We ran rev-vdW-DF2 on CH₂C(C)CH adsorbed on the (100) facet of RuAl with Al as the terminating layer and found that its shortest bond from adsorbate C to surface Al is 1.89 Å, its shortest bond from adsorbate C to surface Ru is 2.06 Å, its longest C-C bond length within the adsorbate is 1.46 Å and its longest C-H bond length within the adsorbate is 1.10 Å. When CHNH adsorbed on Al-terminated θ-CuAl2(001) is calculated with rev-vdW-DF2, the shortest bond from adsorbate C to surface Al is 2.05 Å, the shortest bond from adsorbate N to surface Al is 1.85 Å, the C-H bond length within the adsorbate is 1.10 Å, the C-N bond length within the adsorbate is 1.42 Å and the N-H bond length within the adsorbate is 1.02 Å.